Simulation summary

## BaSbAsO6 in P312, at 4 GPa
HSE06 results
cell parameter a: 5.070 angstrom
c: 5.692 angstrom
density: 5.635 g/cm3
mean NN distance: 1.939 angstrom
shortest O–X distance (X in the first shell): 1.833 angstrom
distance from oxygen to the furthest atom in its first coordination sphere: 1.972 angstrom